Computed values

r²SCAN+rVV10 run on Hf(NEt2)4 adsorbed on TiN(111), with a full layer of O in the places of the next N, non-dissociative adsorption, θ = 0.68 nm⁻² (remark: an idealized termination; a bond of the surface opens) finished: energy cost of deforming the surface to its adsorbed geometry = 1.52 eV, distortion energy of the adsorbate, E_dist,ads = 1.10 eV, interaction term of the adsorption energy, with adsorbate and surface in their deformed geometries = -4.64 eV, non-local dispersion part of the adsorption energy = -1.05 eV
CCSD(T)//ωB97X-D3(BJ) run on Br atom elimination from ZnFBr upon gas-phase electron capture to leave the ZnF⁻ anion (remark: not checked against measurements) finished: Eth (thermochemical, 0 K) = 1.97 eV